{"compound": "InGaZnO₄ (amorphous, low density, 5.24 g/cm³)", "system": "Zn atom (bonded to 4 O at 1.90 to 2.06 Å), quenched, defect-free, sample ID 2", "method": "HSE06 on r²SCAN geometries", "remark": "such values missed their lab check; a learned potential made the glass", "⁶⁷Zn quadrupolar coupling constant C_Q [MHz]": -21.0}